Computed values

| compound | system | functional | remark | result |
|---|---|---|---|---|
| a-In–Ga–Zn–O with cation ratio In:Ga:Zn = 1:1:4 | O atom (neighbours Zn at 1.95 Å (which has 4 O), Zn at 1.95 Å (4 O), Zn at 1.98 Å (3 O), Zn at 2.03 Å (4 O); 2.63 Å from the defect) at an O vacancy (charge +1; the missing O was bonded to 4 Zn; nearest metals Zn at 1.8 Å, Zn at 2.1 Å, Zn at 3.1 Å, Zn at 3.2 Å and In at 3.4 Å) | LAK on r2SCAN geometries | a learned potential made the glass; it may ionize in a larger cell; this form is never the stable one in HSE06 | site-projected s spin magnetisation (PAW sphere) 0.009 electrons; spin-up minus spin-down p occupancy of the atom's PAW sphere 0.057 electrons |
| a-In–Ga–Zn–O with cation ratio In:Ga:Zn = 1:2:1 | Ga atom (neighbours O at 1.84, 1.88, 1.88 and 1.93 Å; nearest metal Ga at 2.85 Å; 2.32 Å from the defect) at an O vacancy holding one H (charge 0; as H on metal; the missing O was bonded to 1 In and 2 Ga; nearest metals Ga at 1.8 Å, Ga at 2.3 Å, Ga at 3.1 Å, In at 3.4 Å and Ga at 3.5 Å) | r2SCAN | a learned potential made the glass; this form is never the stable one in HSE06 | site-projected s spin magnetisation (PAW sphere) 0.003 electrons; spin-up minus spin-down p occupancy of the atom's PAW sphere 0.002 electrons; net spin of d character in the atom's projector augmented-wave sphere 0.000 electrons |
| amorphous GaZnO_x (Ga/Zn = 2/1) | Zn atom (neighbours O at 1.88, 1.88 and 1.91 Å; nearest metal Ga at 2.75 Å; 1.91 Å from the defect) at an O vacancy (charge +1; the missing O was bonded to 2 Ga and 1 Zn; nearest metals Ga at 1.8 Å, Zn at 1.9 Å, Ga at 2.2 Å, Ga at 2.7 Å and Zn at 3.3 Å) | HSE06 on r2SCAN geometries | a learned potential made the glass; this form is never the stable one in HSE06 | site-projected s spin magnetisation (PAW sphere) 0.012 electrons; spin-up minus spin-down p occupancy of the atom's PAW sphere 0.033 electrons; net spin of d character in the atom's projector augmented-wave sphere 0.021 electrons |
| amorphous In-Ga-Zn oxide (In:Ga:Zn = 2:1:3) | O atom (neighbours Zn at 2.00 Å (which has 4 O), In at 2.07 Å (4 O), In at 2.28 Å (6 O), In at 2.37 Å (5 O); 3.18 Å from the defect) at an O vacancy with one H 2.9 Å away (charge 0; as H on metal; the missing O was bonded to 3 In; the metals nearest to the vacant site are In at 2.1 Å, In at 2.5 Å, In at 2.6 Å, Ga at 2.7 Å and Ga at 3.1 Å) | HSE06 on r2SCAN geometries | a learned potential made the glass; the structure isn't a minimum in HSE06; it may ionize in a larger cell; this form is never the stable one in HSE06 | site-projected s spin magnetisation (PAW sphere) 0.009 electrons; spin-up minus spin-down p occupancy of the atom's PAW sphere 0.044 electrons |
| low-density amorphous InGaZnO4 (5.53 g/cm³) | H atom (neighbours Ga at 1.66 Å (which has 3 O), Zn at 1.83 Å (3 O); nearest O at 2.65 and 2.75 Å) at an O vacancy holding one H (charge 0; as H on metal; the missing O was bonded to 1 In, 1 Ga and 1 Zn; nearest metals Ga at 1.7 Å, Zn at 2.2 Å, In at 2.6 Å, Zn at 3.1 Å and Zn at 3.5 Å) | r2SCAN | a learned potential made the glass; this form is never the stable one in HSE06 | site-projected s spin magnetisation (PAW sphere) 0.006 electrons |
| amorphous GaZnO_x (Ga/Zn = 1/1) | O atom (neighbours Ga at 1.90 Å (which has 3 O), Ga at 1.95 Å (4 O), Zn at 1.99 Å (4 O), Zn at 2.15 Å (4 O); 1.58 Å from the defect) at an O vacancy (charge +1; the missing O was bonded to 2 Ga and 1 Zn; nearest metals Ga at 1.6 Å, Ga at 2.0 Å, Zn at 2.4 Å, Zn at 3.1 Å and Zn at 3.2 Å) | LAK on r2SCAN geometries | a learned potential made the glass; this form is never the stable one in HSE06 | site-projected s spin magnetisation (PAW sphere) 0.005 electrons; spin-up minus spin-down p occupancy of the atom's PAW sphere 0.052 electrons |
| a-In–Ga–Zn–O with cation ratio In:Ga:Zn = 1:4:1 | Ga atom (neighbours O at 1.78, 1.93 and 2.11 Å; nearest metal Ga at 2.99 Å; 2.85 Å from the defect) with the most spin in its sphere at an O vacancy holding one H (charge 0; as H on metal; the missing O was bonded to 1 In and 2 Ga; nearest metals Ga at 1.7 Å, In at 2.2 Å, Ga at 2.9 Å, Ga at 3.2 Å and Ga at 3.6 Å) | HSE06 on r2SCAN geometries | a learned potential made the glass; it may ionize in a larger cell; this form is never the stable one in HSE06 | site-projected s spin magnetisation (PAW sphere) 0.169 electrons; spin-up minus spin-down p occupancy of the atom's PAW sphere 0.083 electrons; net spin of d character in the atom's projector augmented-wave sphere 0.015 electrons |
| amorphous In-Ga-Zn oxide (In:Ga:Zn = 5:1:6) | Zn atom (neighbours O at 1.95, 2.07 and 2.17 Å; H at 1.65 Å; nearest metal Zn at 2.80 Å; 1.65 Å from the defect) at an O vacancy with one H 2.7 Å away (charge 0; as H on metal; the missing O was bonded to 1 In and 3 Zn; the metals nearest to the vacant site are Zn at 1.9 Å, Zn at 2.0 Å, In at 2.2 Å, Zn at 2.2 Å and Zn at 3.1 Å) | HSE06 on r2SCAN geometries | a learned potential made the glass; it may ionize in a larger cell; this form is never the stable one in HSE06 | site-projected s spin magnetisation (PAW sphere) 0.028 electrons; spin-up minus spin-down p occupancy of the atom's PAW sphere 0.038 electrons; net spin of d character in the atom's projector augmented-wave sphere 0.006 electrons |
| amorphous In-Ga-Zn oxide (In:Ga:Zn = 10:1:1) | In atom (neighbours O at 2.01, 2.05, 2.09 and 2.09 Å; nearest metal In at 3.27 Å; 6.77 Å from the defect) at an O vacancy holding one H (charge 0; as H on metal; the missing O was bonded to 2 In and 1 Ga; nearest metals Ga at 2.1 Å, In at 2.4 Å, In at 2.8 Å, In at 3.2 Å and In at 3.5 Å) | r2SCAN | a learned potential made the glass; it may ionize in a larger cell; this form is never the stable one in HSE06 | site-projected s spin magnetisation (PAW sphere) 0.006 electrons; spin-up minus spin-down p occupancy of the atom's PAW sphere 0.004 electrons; net spin of d character in the atom's projector augmented-wave sphere 0.001 electrons |
| amorphous Ga-Zn oxide (Ga:Zn = 1:5) | O atom (neighbours Zn at 1.95 Å (which has 4 O), Zn at 1.96 Å (3 O), Zn at 2.00 Å (3 O), Zn at 2.02 Å (4 O); 2.86 Å from the defect) at an O vacancy holding one H (charge 0; as H on metal; the missing O was bonded to 5 Zn; nearest metals Zn at 2.0 Å, Zn at 2.2 Å, Zn at 2.2 Å, Zn at 2.4 Å and Zn at 2.5 Å) | r2SCAN | a learned potential made the glass; it may ionize in a larger cell; this form is never the stable one in HSE06 | site-projected s spin magnetisation (PAW sphere) 0.009 electrons; spin-up minus spin-down p occupancy of the atom's PAW sphere 0.027 electrons |
| a-In–Ga–Zn–O with cation ratio In:Ga:Zn = 2:1:2 | Ga atom (neighbours O at 1.91, 1.93, 1.94 and 2.08 Å; H at 1.68 Å; nearest metal In at 2.96 Å; 1.58 Å from the defect) at an O vacancy holding one H (charge 0; as H on metal; the missing O was bonded to 2 In and 1 Ga; nearest metals Ga at 1.6 Å, In at 1.7 Å, Ga at 3.3 Å, In at 3.4 Å and Zn at 3.5 Å) | LAK on r2SCAN geometries | a learned potential made the glass; it may ionize in a larger cell; this form is never the stable one in HSE06 | site-projected s spin magnetisation (PAW sphere) -0.007 electrons; spin-up minus spin-down p occupancy of the atom's PAW sphere -0.001 electrons; net spin of d character in the atom's projector augmented-wave sphere 0.011 electrons |
| a-In–Ga–Zn–O with cation ratio In:Ga:Zn = 1:1:2 | Zn atom (neighbours O at 1.87, 1.90 and 1.96 Å; nearest metal In at 2.80 Å; 2.21 Å from the defect) at an O vacancy with one H 3.1 Å away (charge 0; as H on metal; the missing O was bonded to 2 Ga and 1 Zn; the metals nearest to the vacant site are In at 1.9 Å, Zn at 2.2 Å, Ga at 2.7 Å, In at 3.0 Å and Ga at 3.1 Å) | r2SCAN | a learned potential made the glass; it may ionize in a larger cell; this form is never the stable one in HSE06 | site-projected s spin magnetisation (PAW sphere) 0.012 electrons; spin-up minus spin-down p occupancy of the atom's PAW sphere 0.017 electrons; net spin of d character in the atom's projector augmented-wave sphere 0.013 electrons |
| amorphous form of Ga2O3 | O atom (neighbours Ga at 1.83 Å (which has 5 O), Ga at 1.83 Å (4 O), Ga at 1.93 Å (4 O); 2.93 Å from the defect) at an O vacancy holding one H (charge 0; as H on metal; the missing O was bonded to 3 Ga; nearest metals Ga at 1.6 Å, Ga at 1.8 Å, Ga at 2.3 Å, Ga at 3.3 Å and Ga at 3.7 Å) | LAK on r2SCAN geometries | a learned potential made the glass; this form is never the stable one in HSE06 | site-projected s spin magnetisation (PAW sphere) 0.011 electrons; spin-up minus spin-down p occupancy of the atom's PAW sphere 0.044 electrons |
| amorphous GaZnO_x (Ga/Zn = 5/1) | Ga atom (neighbours O at 1.86, 1.87, 1.89 and 1.94 Å; nearest metal Ga at 2.86 Å; 1.79 Å from the defect) at an O vacancy with one H 2.9 Å away (charge 0; as H on metal; the missing O was bonded to 3 Ga; the metals nearest to the vacant site are Ga at 1.7 Å, Ga at 1.8 Å, Ga at 2.2 Å, Ga at 3.4 Å and Ga at 3.4 Å) | r2SCAN | a learned potential made the glass; this form is never the stable one in HSE06 | site-projected s spin magnetisation (PAW sphere) 0.014 electrons; spin-up minus spin-down p occupancy of the atom's PAW sphere 0.029 electrons; net spin of d character in the atom's projector augmented-wave sphere 0.020 electrons |
| a-In–Ga–Zn–O with cation ratio In:Ga:Zn = 4:1:1 | In atom (neighbours O at 2.04, 2.07, 2.13 and 2.15 Å; nearest metal Zn at 3.14 Å; 2.51 Å from the defect) at an O vacancy with one H 4.2 Å away (charge 0; as H on metal; the missing O was bonded to 1 In and 2 Ga; the metals nearest to the vacant site are In at 1.9 Å, Zn at 2.0 Å, In at 2.4 Å, In at 2.5 Å and Ga at 3.4 Å) | LAK on r2SCAN geometries | a learned potential made the glass; the structure isn't a minimum in HSE06; this form is never the stable one in HSE06 | site-projected s spin magnetisation (PAW sphere) -0.003 electrons; spin-up minus spin-down p occupancy of the atom's PAW sphere -0.002 electrons; net spin of d character in the atom's projector augmented-wave sphere 0.005 electrons |
| amorphous InZnO_x (In/Zn = 1/2) | In atom (neighbours O at 2.09, 2.11, 2.12 and 2.22 Å; nearest metal Zn at 2.99 Å; 1.99 Å from the defect) with the most spin in its sphere at an O vacancy with one H 2.0 Å away (charge 0; as H on metal; the missing O was bonded to 2 In and 2 Zn; the metals nearest to the vacant site are Zn at 1.9 Å, In at 2.0 Å, In at 2.2 Å, Zn at 3.0 Å and Zn at 3.3 Å) | r2SCAN | a learned potential made the glass; it may ionize in a larger cell; this form is never the stable one in HSE06 | site-projected s spin magnetisation (PAW sphere) 0.047 electrons; spin-up minus spin-down p occupancy of the atom's PAW sphere 0.055 electrons; net spin of d character in the atom's projector augmented-wave sphere 0.010 electrons |